HISS predicts that Sc_Al point defect close to the interface of amorphous Al2O3 on amorphous InGa3Zn2O8 (0.1 Å into the amorphous InGa3Zn2O8 from interface 1, at a site bonded to 5 O, Fermi level at the VBM of amorphous InGa3Zn2O8, against hcp Sc and fcc Al) (remark: one site in one model; a hybrid's energy for a metal is a doubtful reference; not checked against measurements) has a ΔEf, charge state 0 of -0.58 eV.
r2SCAN gives the recoil ejection of Cl from the surface of clean Ge(100)-p(2×2) buckled-dimer surface after addition of 1.6 Cl atoms per nm² (1.28 nm² slab at 0 K, outermost Cl launched along the outward normal, 1 bond to substrate Ge) (remark: this method missed its lab check on differences between elements' cohesive energies) an E_removal (neutral Cl to infinite separation, unrelaxed) of 3.61 eV.
LDA gives the AbC CbA-stacked ZrSSe/HfSe2 heterobilayer with ZrSSe on top, ordered Se-Zr-S from the bottom (sites labeled bottom to top, uppercase for anions and lowercase for cations, strained to the same lattice parameter) (remark: not checked against measurements; rough, as the gap is nearly or fully closed) a total energy relative to the AbC AcB stacking of 62.04 meV per unit cell, a distance from the top atomic plane of the lower layer to the bottom atomic plane of the upper layer of 3.487 angstrom and an electrostatic potential jump from the vacuum below to the vacuum above of 32.6 mV.
r2SCAN predicts that a Zn atom (bonded to 4 O; 3.20 Å from the defect) at two interstitial H from a split H2 (charge 0; as one H on metal and a hydroxyl; the metals nearest to either H are Zn at 1.7 Å, Zn at 1.8 Å, Zn at 2.2 Å, In at 2.6 Å and In at 2.8 Å) in amorphous indium gallium zinc oxide with an atomic ratio of In:Ga:Zn = 2:1:3 (remark: not checked against measurements; a learned potential made the glass; with the core hole its sign may differ) has a ΔEB(Zn 1s, initial state) with respect to the pristine-film Zn average of -0.45 eV and a ΔEB(Zn 1s, initial state) with respect to the same site in the defect-free cell of 0.02 eV.
PBEsol on r2SCAN geometries predicts that Ni_i migration in Ti (titanium) (space group P63/mmc) (remark: the same calculation in r2SCAN missed its lab check) has a highest transition-state energy, with the substitutional dopant as the zero of energy of 1.35 eV.
rev-vdW-DF2 predicts that the reaction SiH3N(CH3)2* → SiH2N(CH3)2* + H* on Si-terminated MnP-type RhSi(011) (axes b < a < c) precovered with 3.8 CH2CHCH2 per nm² (supercell area of 1.58 nm²) (remark: this method missed its lab check on clean surfaces' barriers; the layer rearranges into a higher form than its reference, and a lower one may exist; an adsorbed state may be short-lived; it may split as it lands; the layer has a lower arrangement that the search missed) has an activation barrier relative to the adsorbed reactant of 0.01 eV.
RPBE ΔSCF on r2SCAN+rVV10 geometries gives a C atom (bonded to 2 H and 2 C; C-C 1.53 to 1.54 Å) of intact adsorbed BuPO3H2 on bare Mo(110) slab (adsorbed at an areal density of 0.65/nm²) (remark: its lab check passed, but had no case like this) a C 1s binding energy (referenced to the Fermi level, calibrated to one measured line) of 285.89 eV.
r2SCAN gives a Cd substitutional on Si in TaSi2 (tantalum disilicide) (space group P6222) (remark: not checked against measurements) a dissolution energy of Cd with elemental bulk Cd and Si as reference states of 2.14 eV.
r2SCAN+rVV10 gives the etch step Br2(g) → Br (on a further Si and a further Si) + Br (on a further Si), with the surface's Si-Si parted (the first reaction of Br2 near the Si-Si back bond of (*Si)2SiBr2; once the site has reacted with 1 HBr) on Si(100)-(2×1):H with one H per dimer atom (cell area 1.18 nm²) (remark: so low a frequency is only rough) a lower limit of the transition-state imaginary vibrational frequency of 43 cm^-1.
r2SCAN predicts that an O atom (bonded to 3 Ga; 2.80 Å from the defect) at an O vacancy (charge 0; the missing O was bonded to 2 Ga and 1 Zn; nearest metals Ga at 1.7 Å, Ga at 1.7 Å, Zn at 2.8 Å, Ga at 3.2 Å and Ga at 3.3 Å) in amorphous indium gallium zinc oxide with an atomic ratio of In:Ga:Zn = 1:3:2 (remark: not checked against measurements; a learned potential made the glass; with the core hole its sign may differ) has a ΔEB(O 1s, initial state) with respect to the pristine-film O average of 0.60 eV and a ΔEB(O 1s, initial state) with respect to the same site in the defect-free cell of 0.06 eV.
HSE06 predicts that an O self-interstitial complexed with a Zr substitutional on Hf in HfO2 (hafnium oxide) (space group Pca21) (charge +1, spin 1/2, about C1 symmetry, nucleus: Zr with 8 O at 2.05 to 2.30 Å, part of the defect, 2.2 Å from the atom with the most spin) (remark: this charge is never the stable one; the isotropic part is numerically unsure by about 3 MHz; the electron may be partly the host's own; the isotropic part lacks core polarization) has a ⁹¹Zr isotropic hyperfine coupling constant of 5.27 MHz.
PBE0-D3(BJ)/SMD//B3LYP-D4 predicts that OH⁻-induced Si–H bond rupture in SiH(SiH3)2-H (a molecular model of silicon) in aqueous media (with 2 extra explicit water molecules and 1 M etchant, via an associative route) (remark: this method missed its lab check; no saddle was found, so a constrained structure stands in for it) has a Gibbs free energy of TS2 (Si–H bond cleavage) relative to the separated reactants at 25 °C of 50.0 kJ mol⁻¹.